Compound  Symmetry  System  Method  Remark  Highest Γ-point phonon frequency [cm-1]
CuIn2PSe2  I-4m2, no. 119  at 8 GPa  r2SCAN meta-GGA  without LO-TO splitting  354
BaCaS2O8  R-3  -  r2SCAN+D4  without LO-TO splitting  1171